First-principles data

Calculations on the (001) surface of Ag2TeF6 in P42/mnm with band alignment in G0W0 (on r2SCAN's bands) (remark: a learned potential puts a cut that couldn't be used 0.06 J/m² lower; the crystal distorts in a learned potential) yield a G₀W₀ ionization energy (IE) of the lowest-energy facet of 7.67 eV and an EA (G0W0) of 2.66 eV.